{"formula": "amorphous In-Ga-O with In:Ga = 1:5", "case": "Ga atom (bonded to 4 O; 2.55 Å from the defect) at interstitial H (charge +1; as a hydroxyl; nearest metals Ga at 2.3 Å, Ga at 2.5 Å, Ga at 2.6 Å, Ga at 2.7 Å and Ga at 2.9 Å)", "xc": "r²SCAN", "remark": "such values missed their lab check; a learned potential made the glass", "quadrupole coupling C_Q of ⁷¹Ga [MHz]": 8.3, "field-gradient asymmetry η": 0.65}
{"formula": "amorphous Ga-Zn-O with Ga:Zn = 2:1", "case": "Ga atom (bonded to 4 O; 3.46 Å from the defect) at interstitial H (charge +1; as a hydroxyl; nearest metals Ga at 2.3 Å, Zn at 2.6 Å, Zn at 2.6 Å, Ga at 3.0 Å and Zn at 3.3 Å)", "xc": "LAK on r2SCAN geometries", "remark": "such values missed their lab check; a learned potential made the glass", "quadrupole coupling C_Q of ⁷¹Ga [MHz]": -23.7}
{"formula": "amorphous Ga-Zn-O with Ga:Zn = 5:1", "case": "Ga atom (bonded to 4 O; 2.69 Å from the defect) at an O vacancy holding two H (charge +2; as one H on metal and a hydroxyl; the missing O was bonded to 3 Ga; nearest metals Ga at 1.8 Å, Ga at 2.0 Å, Ga at 2.2 Å, Ga at 3.1 Å and Zn at 3.6 Å)", "xc": "r²SCAN", "remark": "such values missed their lab check; a learned potential made the glass", "quadrupole coupling C_Q of ⁷¹Ga [MHz]": 10.1, "field-gradient asymmetry η": 0.51}